Q: What does DFT-r2SCAN give for Ir$_{3}$MoHf$_{4}$ in No. 139?
A: The unscreened free-electron (Drude) plasma energy is 4.48 eV, the minimum principal-axis bare plasma energy ħω_p,min is 3.26 eV, the lowest plasmon energy is 15.81 eV, the solar absorptance at zero transmittance is 44 %, the T$_{lum}$ (film thickness 10 nm) is 19 % and the spectral extent of optical hyperbolicity is 0.00 eV.

Task: estimate the DFT-r2SCAN result for GaPdZr in No. 194.
Answer: zirconium 4d occupation number per atom 3.0, Zr 4d-band center vs. E$_{F}$ (occupied states) -2.31 eV, palladium 4d occupation number per atom 9.2, Pd 4d-band center vs. E$_{F}$ (occupied states) -3.71 eV, gallium 4s occupation number per atom 1.2 and Ga 4s-band center vs. E$_{F}$ (occupied states) -6.86 eV

Task: estimate the r²SCAN+U result for MoNaFr$_{2}$F$_{6}$ in No. 225.
Answer: Fr-site V$_{zz}$ 0.00 ×10²¹ V/m², Na-site V$_{zz}$ 0.00 ×10²¹ V/m², Mo-site V$_{zz}$ 0.00 ×10²¹ V/m², F-site V$_{zz}$ 8.01 ×10²¹ V/m² and asymmetry parameter η of the F EFG tensor 0.00

Task: estimate the DFT-r2SCAN result for PdCaGe$_{3}$ in No. 10.
Answer: palladium 4d occupation number per atom 9.3, Pd 4d-band center vs. E$_{F}$ (occupied states) -3.89 eV, germanium 4s occupation number per atom 1.5, Ge 4s-band center vs. E$_{F}$ (occupied states) -8.70 eV, germanium 4p occupation number per atom 2.9 and Ge 4p-band center vs. E$_{F}$ (occupied states) -3.23 eV